Simulation summary

ωB97X-D3(BJ) predicts that the product-complex minimum on the gas-phase potential energy surface for the protolysis NbF5 + HCl → NbClF4 + HF (singlet state) has a H–F separation for the bond created by the reaction of 0.94 Å and a H–F Mayer BO (bond made in the reaction) of 0.90.

ωB97X-D3(BJ) predicts that the transition state of the gas-phase protolysis Ir(EtCp)(chd) + HCOOH → Ir(HCOO)(chd) + EtCpH (singlet path; EtCpH: 1-ethylcyclopentadiene, chd: 1,3-cyclohexadiene) has a d(Ir–C) of the breaking bond of 2.24 Å, a MBO of the breaking Ir–C bond of 0.84, a d(H–O) of the breaking bond of 1.25 Å, a MBO of the breaking H–O bond of 0.44, a bond-forming Ir···O distance of 2.15 Å and a Mayer's bond order for the nascent iridium-oxygen bond of 0.35.

HSE06 + a hydrogenic model with r²SCAN's band mass gives a chlorine interstitial defect in Si (remark: a lower state may be missing; this method missed its lab check) an ε(+/0) − Ev of 1.11 eV and an Ec − ε(+/0) of 0.03 eV.

B2GP-PLYP-D3(BJ)//ωB97X-D3(BJ) gives dissociative electron capture by gaseous CHFBr to give CHBr⁻ and atomic fluorine (remark: not checked against measurements) a thermodynamic threshold energy at 0 K of 3.38 eV.

r2SCAN predicts that the Σ3 (110)/(114)[1-10] asymmetric tilt GB in B1-HfN (remark: a lower structure may exist) has a shortest Hf-Hf distance of 3.03 Å, a closest Hf-N distance of 2.11 Å and a shortest N-N distance of 2.74 Å.

HSE06 on r²SCAN geometries gives an O atom (bonded to 3 Ga at 1.87 to 1.90 Å) in amorphous phase of In-Ga-Zn-O with 2:2:1 cation stoichiometry (defect-free, melt-quenched sample 2) (remark: such values missed their lab check; a learned potential made the glass) a ¹⁷O quadrupole coupling constant (C_Q) of 6.02 MHz.

PBE0-D3(BJ)//ωB97X-D3(BJ) predicts that gaseous IrCl3 (name: iridium trichloride) has a singlet energy relative to the triplet (without ZPE) of 0.27 eV.

RPBE//rev-vdW-DF2 predicts that the reaction cymene* + O* → cyclo[C(C(CH3)2)CHCHC(CH3)CHCH]* + OH* on Ru(10-11) (cymene: p-cymene) (remark: the barrier may be too low, as DFT didn't follow the whole path) has an activation barrier from reactants adsorbed at infinite separation of 1.22 eV.

r²SCAN ΔSCF on r²SCAN+rVV10 geometries predicts that a surface Ir atom (bonded to 9 Ir, and to P of the adsorbate; 1.2 Å below the adsorbate-free surface's top heavy atom) beside reacted PH3 (split into HP (on Ir and O), OH (with O from the slab, with no bond to the surface) and H (on Ir)) on Ir(111)-(2×2)-O (θ = 1/4, fcc sites) (surface coverage 0.98 nm⁻²) (remark: its lab check passed, but had no case like this; other products may be lower) has an Ir 4f7/2 core-level binding energy relative to EF (calibrated against one experimental peak) of 60.54 eV, an Ir 4f7/2 core-level shift with respect to the substrate line of -0.27 eV, an Ir 4f7/2 initial-state shift vs. the substrate line of -0.47 eV and a ΔBE_final(Ir 4f7/2) vs. substrate peak of 0.20 eV.

rev-vdW-DF2 gives SiH2F/IrSi(011), Si-terminated, axes b < a < c (remark: this method missed its lab check; some starts fell apart, so it may be short-lived) a formation energy taking HF(g), SiH4(g) and H2(g) as reference states of -2.66 eV.

transition-state theory on r²SCAN+rVV10 predicts that MoOF4 adsorbed on a full inhibitor layer of acetylacetone (enol) (bound by Hacac + NH2* → C5H7O2* + NH3; 3.4 per nm²) on a-Si3N4 with 4.3 NH2/nm² and 4.3 NH/nm² (1.16 nm² supercell, gas pressure 10 Pa) (remark: not checked against measurements; one patch of a glass that a learned potential made; the slab has a lower form; with estimated vibrations) has a log10(θ) at adsorption-desorption equilibrium for the intact molecule, 400 °C, reactions ignored of -2.7.

r²SCAN+rVV10 predicts that SiH(NMe2)3 adsorbed on hydroxylated bixbyite Y2O3(111), with 3.1 bridging OH per nm² (adsorbed as the whole molecule, 0.52 per square nanometre) has a q_ads (Bader, net) of 0.03 e and a shift in the local vacuum level above the surface upon adsorption of 0.11 eV.

r²SCAN+rVV10 gives single Ta atom on free-standing monolayer 1H-WS2 with one S of the top layer substituted by O (adsorbed state reached from the upper face, periodic substrate layer of 81 atoms) a top filled electronic level, measured from the vacuum level on the side where the atom sits of -4.44 eV and an absolute LUMO level on the vacuum scale, atom side of -3.97 eV.

LDA on r²SCAN+rVV10 geometries gives a free-standing α-Ga2O3(0001) slab (corundum, R-3c) with 5 cation layers (indexed with a = 5.0 Å, b = 5.0 Å, c = 13.4 Å, no adsorbates) (remark: not checked against measurements) a surface energy γ (mean of both faces) of 1.30 J/m^2, an energy relative to the bulk β (C2/m) phase of 343.2 meV per cation, an energy of the crystal that it was cut from relative to the bulk β (C2/m) phase of -6.1 meV per cation and a magnitude of the vacuum-level offset between the two faces of 0.00 eV.

LAK on r²SCAN geometries gives a Zn atom (bonded to 4 O at 1.89 to 2.08 Å) in a-InGaZnO4 cooled at a rate of 270 × 10¹² K/s (defect-free, melt-quenched sample 6) (remark: such values missed their lab check; a learned potential made the glass; the sign means little, as η is near 1) a C_Q(⁶⁷Zn) of 34.6 MHz.

B3LYP-D4/C-PCM with no outer waters gives the aqueous species In(C2H3N3)2(H2O)4³⁺ (octahedral, singlet, ligand bound by 2 ring N, protonated at ring N ×2; ligand, in any protonation state: 1,2,4-triazole) a highest harmonic frequency of 3796 1/cm.

HSE06 gives a gold substitutional on hafnium in monoclinic HfO2 (charge -2, spin 1/2, about C1 symmetry, nucleus: Au with 4 O at 2.06 to 2.23 Å, part of the defect and with the most spin) a net spin within the atom's Voronoi cell of 0.553 electrons, an integrated s spin density inside the atomic PAW sphere of -0.015 electrons, a site-projected net spin of p character (PAW sphere) of -0.003 electrons and an atomic d spin population ρd (PAW sphere) of 0.569 electrons.

PBEsol (partly with r²SCAN force constants) + T-matrix and Boltzmann transport gives a titanium substitutional on zinc in ZnO (charge state +2, free-carrier scattering neglected, defect concentration 1 × 10²⁰ cm⁻³) (remark: the same calculation in r2SCAN missed its lab check on dopants that give free carriers; the longest shear waves are probably too slow) an average mass-only phonon-defect scattering rate at 0.5 THz of 0.00090 ns⁻¹ and an average mass-only phonon-defect scattering rate at 1 THz of 0.014 ns⁻¹.

PBE0-D3(BJ)/SMD//B3LYP-D4 gives the aqueous cleavage of the Si-O bond of Si(CH3)3-OSiH3 (a cluster model of a low-k organosilicate) by water (helped by H2PO4⁻) (with 3 extra water molecules treated explicitly, 1 mol L⁻¹ etchant, direct pathway involving no adduct) (remark: this method missed its lab check) a free energy of the pre-reaction complex with respect to the isolated reactants at 25 °C of 16.2 kJ mol⁻¹, a Gibbs free energy of the transition state (Si–O formation, Si–O cleavage and 4 H transfers) relative to the separated reactants at 25 °C of 131.1 kJ mol⁻¹ and a ΔG of the product complex vs. separated reactants (25 °C) of 24.5 kJ mol⁻¹.

PBEsol gives bulk diffusion of Pd in fcc Au (remark: the same calculation in r2SCAN missed its lab check) an Em of the Pd–vacancy complex on Au sites of 1.13 eV.

r²SCAN with HSE06 band edges predicts that interstitial Cl in α-AlF3 in R-3c (in the growth that favours it most, with chemical potentials relative to the elements of -1.2 eV for Cl) (remark: a lower state may be missing; an unsure finite-size correction; not checked against measurements) has a formation energy E_f of the defect with charge +2 for a Fermi level at the top of the valence band of 1.23 eV.

ωB97M-V/SMD//B3LYP-D4 gives Si–O bond cleavage by aqueous H2F3⁻ in the low-k organosilicate cluster model Si(CH3)3-OSiH3 (3 additional explicit H₂O, etchant at 1 mol L⁻¹, alternative pathway (associative) rather than the lowest found) (remark: this method missed its lab check) a ΔG‡(25 °C, largest rise from reactants or any earlier minimum) of 77.4 kJ mol⁻¹.

r²SCAN+rVV10//rev-vdW-DF2 gives the reaction Ti(N(CH3)2)2Cl* → Ti(N(CH3)2)Cl* + N(CH3)2* on Al-terminated γ-TiAl(110) (remark: the same calculation in rev-vdW-DF2 missed its lab check; the energy of spin polarization is rev-vdW-DF2's; the slab's lower magnetic state isn't used) a reaction barrier measured from the adsorbed reactant of 0.97 eV.

PBEsol on r²SCAN+rVV10 geometries predicts that a free-standing (101) film of 5 cation layers cut from tetragonal (P42/nmc) ZrO2 (indexed on a 3.6 × 3.6 × 5.2 Å cell, with 1 NH3 taken up on each face per 45 Å² cell) (remark: not checked against measurements) has a surface energy γ (mean of both faces, relative to the crystal and free NH3 at 0 K) of 0.76 J/m^2, an E_form from bulk monoclinic P21/c and free molecular NH3 at 0 K of 293.3 meV per cation, an energy of the parent bulk crystal relative to the bulk monoclinic (P21/c) phase of 78.7 meV per cation and a binding energy per adsorbed NH3 relative to the pristine film (negative for favorable binding) of -1.234 eV.

r²SCAN+rVV10 gives one H2O molecule in a-Si:H with 10 at.% H (H12Si108 model) (lowest-energy interstitial site of one cell, centre 2.31 Å from the nearest pristine host atom, shortest nonbonded contact H···H 1.94 Å) (remark: not checked against measurements; a learned potential made the glass; for the intact gas, which may also react with the glass) a solution energy (relative to the free gas, negative if bound) of -0.32 eV and a zero-point energy (ZPE) contribution to the energy of solution of 0.05 eV.

PBEsol ΔSCF on r²SCAN+rVV10 geometries gives a Hf atom (in C6H15HfO3; bonded to 3 O, and to 2 O of the surface) of the adsorbed product of the step O-Hf(OiPr)3* + H2O → O-Hf(OH)(OiPr)2* + iPrOH (earlier: Hf(OiPr)4 monomer binds at O-H and loses OiPr as iPrOH) on α-cristobalite SiO2(101) with 4.9 single silanols per nm² (coverage 0.61 per nm²) (remark: not checked against measurements; the product may have lower forms; less sure for a transition metal in a compound) a core-level Hf 4f7/2 binding-energy shift (relative to Hf bonded to 4 O in gaseous Hf(OiPr)4) of 0.99 eV.

scalar-relativistic CCSD(T) gives an isolated pair of neutral Na and Ba atoms (lowest electronic state found, classical scattering by the repulsive part of the potential, by centre-of-mass energy) (remark: not checked against measurements; less sure, as one determinant describes the pair poorly) a MTCS at 100 eV of 4.00 Å², a MTCS at 300 eV of 2.26 Å², a MTCS at 1000 eV of 1.14 Å² and a MTCS at 3000 eV of 0.530 Å².

harmonic transition-state theory on r²SCAN+rVV10//rev-vdW-DF2 gives the reaction CHCHCCCH* → CHCHC* + CHC* on Ni/Si-terminated NiSi(111) (remark: the same calculation in rev-vdW-DF2 missed its lab check on barriers; no saddle was found on the path) a log10(kf/s⁻¹) at 200 °C of -4.0, a log10(kf/s⁻¹) at 300 °C of -0.8, a log10(kf/s⁻¹) at 400 °C of 1.5 and a common logarithm of the rate constant of the back reaction in s⁻¹ per site, at 300 °C and unit coverages of 2.4.

rev-vdW-DF2 predicts that an ordered monolayer of the phosphonic acid C12H27O3P (R-PO(OH)2 → RPO3* + H2, R = dodecyl) on clean Mo(110) (molecular coverage 4.09 nm⁻², 2 per periodic cell) (remark: this kind of calculation missed its lab check; such tilts were far too large) has an average chain tilt angle with respect to the surface normal of 44.5 °.

r²SCAN-D4/SMD//B3LYP-D4 predicts that the aqueous cleavage of the Si-H bond of SiH(SiH3)2-H (a cluster model of silicon) by OH⁻ (2 further explicit waters, etchant at 1 mol/L, an alternative to the lowest path found, associative path) (remark: this method missed its lab check) has a ΔG‡(25 °C, largest rise from reactants or any earlier minimum) of 53.1 kJ mol⁻¹.

CCSD(T)//ωB97X-D3(BJ) predicts that the gas-phase dissociative ionization e⁻ + MeC≡CMe → CH3CC + CH3⁺ + 2 e⁻ (parent molecule: 2-butyne) has a thermodynamic threshold energy at 0 K of 15.16 eV.

DD-PBE0 on HSE06 geometries gives B on C's site next to a vacancy of C in C in Fd-3m (charge 0, spin 1/2, about Cs symmetry, nucleus: C with 4 C at 1.54 to 1.56 Å, 2.44 Å from the atom with the most spin, mean of 2 alike, the lower in isotropic coupling's size of 2 such) (remark: may be spin-contaminated) a ¹³C Fermi contact term a of 23.0 MHz, a dipolar ¹³C hyperfine coupling constant T (A∥ = a_iso + 2T) of 3.73 MHz and a net spin within the atom's Voronoi cell of 0.028 electrons.